DFT results

Within r²SCAN ΔSCF on r²SCAN+rVV10 geometries, a C atom (bonded to 3 H and In; C-In 2.11 Å) of intact adsorbed InMe3 on AlN(0001) with a 3:4 ratio of adsorbed F to top-layer Al (surface coverage 1.00 nm⁻²) (remark: its lab check passed, but had no case like this; the slab has an unscreened polarization field; partly dissociated, with a bond stretched by over 18%; the slab's own field lowers the top's lines by roughly 0.55 eV against the substrate's; at best metastable, as a reacted form is lower; a bond of the surface opens) is found to have a C 1s binding energy (referenced to the vacuum level of the adsorbate-free surface, calibrated to one measured line) of 290.65 eV.
A substitutional Co impurity (Co_C) in cubic diamond (C) (charge 0, spin 1/2, about C2v symmetry, nucleus: C with 3 C at 1.48 to 1.52 Å and 1 Co at 1.73 Å, 1.73 Å from the atom with the most spin, mean of 2 alike) was studied in r²SCAN on HSE06 geometries, where its Voronoi spin population of the atom equals 0.152 electrons.
An N atom (bonded to H, C and Si; one of 2 alike) of intact adsorbed SiH2(NHtBu)2 on fluorinated (1̄11) surface of monoclinic HfO₂ with 18.3 F atoms per nm² (surface coverage 0.76 nm⁻²) was studied in r²SCAN ΔSCF on r²SCAN+rVV10 geometries (remark: not checked against measurements; the surface is metastable, as it has a lower form; a bond of the surface opens), where its core-level N 1s binding-energy shift (relative to N bonded to H, C and Si in gaseous SiH2(NHtBu)2) equals 0.10 eV, its initial-state part of the N 1s shift (relative to N bonded to H, C and Si in gaseous SiH2(NHtBu)2) equals 1.12 eV and its final-state (screening) part of the N 1s shift (relative to N bonded to H, C and Si in gaseous SiH2(NHtBu)2) equals -1.02 eV.
Vanadium (V, which isn't a vacancy) on B's site in BN (F-43m) (charge 0, spin 1, about Td symmetry) was studied in r²SCAN on HSE06 geometries, where its net spin magnetization summed over all B sites equals 0.14 electrons, its net spin magnetization summed over all N sites equals 0.09 electrons and its net spin magnetization summed over all V sites equals 1.76 electrons.